Simulation summary

PET-OMat-S (machine-learned potential) predicts that Sn3SiGe2C2 (P3m1) (remark: doubtful: the cell and its end members may not have kept one structure) has a mixing energy relative to Sn3SiGe4 and Sn3SiC4 in the P3m1 structure of 61.48 meV atom⁻¹.